DFT results

crystal & symmetry & system & functional & remark & result \\
\hline
Y4TeSe2 & R-3m & P atom occupying a Se lattice site, x_P = 12.5% & PBEsol & - & electronic density of states near the Fermi level (within about 0.4 eV) 0.607 states/eV per atom \\
In2MnZr2S6 & C2/m & - & HISS & not the ground state & direction-averaged hole mass m_h (harmonic mean) 0.376 m_e; maximum site-projected spin moment 4.598 Bohr magnetons \\
ordered Hg0.6Zn0.4Se0.2Te0.8 & Imm2 & neutral vacant Hg site (site 2 of 3), supercell size: 30 atoms, reference: pure elements & HSE06 & doubtful: it includes the strain energy of another functional's geometry & formation enthalpy 2.34 eV \\
SrAu8Ag3 & Cm & Li substituting for Ag (next to 3 Ag, 12 Au and 1 Sr), 1 in 9 & r²SCAN & - & unit-cell parameter a 9.563 Å; length of lattice vector b 5.515 Å; lattice constant c 9.637 Å; ⟨d⟩ from the doped site to its 16 NNs 3.273 Å; relative change in mean atomic volume 0.188 % \\
CoPt3Ni2 & C2/m & - & r2SCAN+rVV10 & - & cell volume per atom 13.1 Å³ per atom \\
La2Rh3AuGa4 & P-4m2 & neutral interstitial O, 30 atoms/cell & r²SCAN & - & electronic density of states near the Fermi level (within about 0.4 eV) 0.603 states/eV per atom \\
TaMo3S4Se4 & - & N atom occupying a S lattice site (site 2 of 4) in a sheet, on 1 of 12 sublattice sites & PET-OMAD-S (machine-learned potential) & - & substitution energy 1.41 eV \\
Na6AsBi (11-20) & P-6m2 & slab thickness = 5.2 Å & HISS & - & computed minimum direct band gap 0.834 eV \\